Compound, Symmetry, Functional, Remark, Total magnetic moment per atom [Bohr magnetons per atom]
Fe5Li3Te10Y2, C2/m, r²SCAN, the magnetic order is undecided, 0.0
Ca2In2N4Sr, P-3m1, r²SCAN, -, 0.0
K2Tc(BO3)2, R-3m, r²SCAN, -, 0.0
GeSbBr8, C2, r2SCAN+rVV10, -, 0.0
TiO(NO3)2, P21/m, r2SCAN+rVV10, -, 0.0
BCu2Nb2, P4/m, r²SCAN, -, 0.0
F2O4Ru2V, Cmmm, r2SCAN+U, the magnetic order is undecided, 0.3
LaNiRhAl5, Imm2, r²SCAN, -, 0.0
CoO6SnW, P4_2nm, r2SCAN+U+rVV10, -, 0.0
FeMoNaO5, P3m1, r2SCAN+U, -, 0.0
BaC3P3O9NH10, P-1, r²SCAN, -, 0.0
magnesium orthostannate, I4/mmm, r2SCAN+rVV10, -, 0.0
CoIr2Mn6, C2/m, r²SCAN, -, 0.0
L21 GaIr2Mn, -, r²SCAN, -, 0.0
BC8Rb, P-62m, r2SCAN+rVV10, -, 0.0
MoCr2Mn2, I4/mmm, r2SCAN+rVV10, -, 0.0
NbO3Sn, P2/c, r2SCAN+rVV10, -, 0.0
InScSe3, I4_1/amd, r2SCAN+rVV10, -, 0.0
nickelous oxide, P6_3/mmc, r2SCAN+U, -, 0.0
FeY, R-3m, r²SCAN, -, 0.8
AsMnTl, P4/nmm, r²SCAN, -, 0.0
Be4Ge5Sb6Se, F-43m, HSEsol, -, 0.0
O10Ru2Ti3, P4_2/mnm, r2SCAN+U, -, 0.0
Mg3Rh2H12, Pn-3, r²SCAN, -, 0.0